## Cu4AlGa (Pmmm)
PBEsol results
ΔEf: -0.2 eV atom⁻¹

## Ga2In2As3Sb (P3m1, No. 156)
r2SCAN results
ΔEf: -0.3 eV atom⁻¹

## YCoGe (yttrium cobalt germanide) (P6_3/mmc, No. 194)
r2SCAN results
remark: doubtful: it relaxed to a cell whose proportions differ from the given one's by over 8%
ΔEf: -0.6 eV atom⁻¹

## MgZn3SeTe3 (Amm2, No. 38)
GAM results
remark: doubtful: it includes the strain energy of another functional's geometry
ΔEf: -0.4 eV atom⁻¹